First-principles data

| formula | space group | case | functional | result |
|---|---|---|---|---|
| BiO14Sb3Si4 | R-3m, rhombohedral | - | MACE-MPA-0+D3(BJ) (machine-learned potential) | Hill-averaged shear modulus GH 84.50 GPa; Hill-averaged Young's modulus 226.1 GPa; C11 349.9 GPa; C12 183.9 GPa; C13 169.0 GPa; C33 348.7 GPa |
| As2F12KRb | P-1, triclinic | in the unit cell of CsKAs2F12 | PBEsol | effective mass of electrons 0.89 mₑ |
| Ag4BrCl5Hg2 | P3m1, trigonal | - | PET-OMAD-S (machine-learned potential) | ΔEf -0.34 eV per atom |
| NbW2CN2 | Cm | -0.75% biaxial strain in the (001) plane | PBEsol | average DOS within approximately ±0.2 eV of the Fermi level 0.301 states/eV per atom; total energy per atom referenced to zero strain 2.885 meV atom⁻¹; average in-plane stress (σxx + σyy)/2 (tensile > 0) -5.895 GPa |
| HfN3NbTa | Amm2, orthorhombic | - | SevenNet-0 (machine-learned potential) | ΔEf -1.17 eV per atom |
| hafnium germanate (HfGeO4) | Cmmm, orthorhombic | - | GW (G₀W₀@LDA) | calculated minimum direct energy gap 3.582 eV |
| HgMg3S3Se | P3m1 | - | PBE0@PBE | calculated E_gap 2.33 eV |
| Mg5S3SeTe | R3m, rhombohedral | - | PBEsol | calculated E_gap 1.11 eV |